1. InNbTe2 (space group P-6m2): r2SCAN+rVV10 interband ε2 (0.5 eV) 46, interband ε2 (0.75 eV) 44, interband ε2 (1 eV) 13, interband ε2 (1.25 eV) 7.7, interband ε2 (1.5 eV) 7.3, interband ε2 (2 eV) 13